DFT results

Crystal	Space group	System	Theory	Remark	Result
SnGe7Si4	P1	(001) biaxial strain, ε = +1.6%	PBEsol	-	energy relative to the unstrained structure 5.859 meV/atom; mean in-plane stress σ∥ (positive = tensile) 2.481 GPa
B1 NaBr	-	+3.38% shear deformation between [110] and [001]	TM	-	energy relative to the unstrained structure 1.221 meV/atom; τ 0.487 GPa
W5Mo4	I4/mmm	(100) biaxial strain, ε = -1%	EAM (force field)	-	energy relative to the unstrained structure 5.362 meV/atom; mean in-plane stress σ∥ (positive = tensile) -5.455 GPa
Cu2GaBS4	I-4	uniaxially strained by +1.5% along [100]	PBEsol	-	energy relative to the unstrained structure 0.981 meV/atom; applied uniaxial stress (σ > 0 for tension) 1.329 GPa
ZrGeO4	I41/a	(100) biaxial strain, ε = +0.8%	PBEsol	-	energy relative to the unstrained structure 1.505 meV/atom; mean in-plane stress σ∥ (positive = tensile) 2.862 GPa
HgGa2S2Se2	C2	+4.5% shear deformation between [100] and [010]	PBEsol	-	energy relative to the unstrained structure 4.425 meV/atom; τ 1.327 GPa
ordered BeSnP1.5As0.5	C2	(001) biaxial strain, ε = -2.4%	SevenNet-0+D3(BJ) (machine-learned potential)	-	energy relative to the unstrained structure 7.022 meV/atom; mean in-plane stress σ∥ (positive = tensile) -2.322 GPa
ordered Ga0.5Al0.5Sb	R3m	(0001) biaxial strain, ε = +1.2%	WC	-	energy relative to the unstrained structure 2.680 meV/atom; mean in-plane stress σ∥ (positive = tensile) 1.344 GPa
Rb2PbCd2Se4	C2/m	under uniaxial strain of +3% in the [010] direction, other dimensions fixed	PBEsol	-	energy relative to the unstrained structure 4.244 meV/atom; applied uniaxial stress (σ > 0 for tension) 1.458 GPa
ordered Cd0.25Zn0.75Se0.75Te0.25	P3m1	uniaxially strained by +0.75% along [11-20]	Stillinger-Weber (force field)	-	energy relative to the unstrained structure 0.384 meV/atom; applied uniaxial stress (σ > 0 for tension) 0.656 GPa
HgSc4As4Se	R3m	-3% uniaxial strain along [11-20]	r2SCAN	-	energy relative to the unstrained structure 2.711 meV/atom; applied uniaxial stress (σ > 0 for tension) -1.056 GPa
Zn3Al	C2/m	+2% biaxial strain in the (010) plane, other dimensions held	r²SCAN+D4	doubtful	energy relative to the unstrained structure 7.979 meV/atom
RuAl2	Fddd	+1.5% uniaxial strain along [010], other dimensions held	mBEEF	-	energy relative to the unstrained structure 2.918 meV/atom; applied uniaxial stress (σ > 0 for tension) 4.926 GPa
brownmillerite Sr2In2O5	-	uniaxially strained by +0.8% along [100]	r²SCAN+D3(BJ)+SOC	-	energy relative to the unstrained structure 0.325 meV/atom; applied uniaxial stress (σ > 0 for tension) 0.842 GPa
Sn2OFBr	Cmme	+3.6% shear deformation between [010] and [001]	r2SCAN	-	energy relative to the unstrained structure -1.357 meV/atom; τ 0.203 GPa
Na2SnGeCl6	R3	-1.5% uniaxial strain along [1-100]	r2SCAN	-	energy relative to the unstrained structure 0.184 meV/atom; applied uniaxial stress (σ > 0 for tension) -0.129 GPa
BaTa2O6	P-31m	+1.6% biaxial strain in the (0001) plane, other dimensions held	PET-OMat-S (machine-learned potential)	-	energy relative to the unstrained structure 7.779 meV/atom; mean in-plane stress σ∥ (positive = tensile) 4.695 GPa
LiO	P42/mnm	uniaxially strained by -0.8% along [100]	PBEsol	-	energy relative to the unstrained structure -0.002 meV/atom; applied uniaxial stress (σ > 0 for tension) 0.035 GPa
rock-salt PbSe	Fm-3m	+1.2% biaxial strain in the (110) plane	GFN1-xTB (tight binding)	-	energy relative to the unstrained structure 4.040 meV/atom; mean in-plane stress σ∥ (positive = tensile) 2.052 GPa
AlN	-	uniaxially strained by +2% along [0001]	PBEsol	-	energy relative to the unstrained structure 4.128 meV/atom; applied uniaxial stress (σ > 0 for tension) 6.508 GPa
Hg2ZnSeTe2	Imm2	-2.4% uniaxial strain along [100]	CAM-B3LYP	-	energy relative to the unstrained structure 3.332 meV/atom; applied uniaxial stress (σ > 0 for tension) -1.423 GPa
anatase TiO2	I41/amd	uniaxially strained by +1% along [110]	PBEsol	-	energy relative to the unstrained structure 0.587 meV/atom; applied uniaxial stress (σ > 0 for tension) 1.704 GPa
zinc-blende CdTe	F-43m	+2% uniaxial strain along [001]	PET-OMat-S (machine-learned potential)	-	energy relative to the unstrained structure 1.057 meV/atom; applied uniaxial stress (σ > 0 for tension) 0.472 GPa
Ti3MoSi2	Fmm2	+2% uniaxial strain along [010]	MACE-MPA-0 (machine-learned potential)	-	energy relative to the unstrained structure 4.022 meV/atom; applied uniaxial stress (σ > 0 for tension) 4.340 GPa
SrHfO3	Cmcm	(010) biaxial strain, ε = +3%	optPBE-vdW	-	energy relative to the unstrained structure 21.55 meV/atom; mean in-plane stress σ∥ (positive = tensile) 8.355 GPa
PtS	P42/m	-1.5% biaxial strain in the (001) plane	PBEsol	-	energy relative to the unstrained structure 6.069 meV/atom; mean in-plane stress σ∥ (positive = tensile) -3.913 GPa
MgAg2Al2	C2/m	(001) biaxial strain, ε = +1.2%	PET-MAD-S 1.6 (machine-learned potential)	-	energy relative to the unstrained structure 2.288 meV/atom; mean in-plane stress σ∥ (positive = tensile) 1.735 GPa
L12 Fe3Pt	Pm-3m	(111) biaxial strain, ε = -3%	HSE06	doubtful: the cells may be in different spin or electronic states, so their differences needn't come from the stated change	energy relative to the unstrained structure -10.23 meV/atom; mean in-plane stress σ∥ (positive = tensile) -12.67 GPa
cubic perovskite SrSiO3	-	uniaxially strained by -1.6% along [110]	LDA	-	energy relative to the unstrained structure 3.422 meV/atom; applied uniaxial stress (σ > 0 for tension) -7.287 GPa
Li3TaO4	C2/m	(001) biaxial strain, ε = -1%	MACE-MPA-0 (machine-learned potential)	-	energy relative to the unstrained structure 1.290 meV/atom; mean in-plane stress σ∥ (positive = tensile) -2.185 GPa
Ge3Si5	R3m	+0.8% uniaxial strain along [0001]	optPBE-vdW	-	energy relative to the unstrained structure 0.642 meV/atom; applied uniaxial stress (σ > 0 for tension) 1.255 GPa
MgSnO3	P21/m	+3% biaxial strain in the (001) plane, other dimensions held	rVV10	-	energy relative to the unstrained structure 14.62 meV/atom; mean in-plane stress σ∥ (positive = tensile) 5.186 GPa